formula, system, functional, remark, segregation energy from its most stable site in bulk Ru (negative if bound) (most stable site) [eV]
H at the symmetric (101̄2)[12̄10] tilt GB in Ru (hcp), areal solute density 1.46 atoms/nm², DFT-PBEsol, the same calculation in r2SCAN missed its lab check, -0.11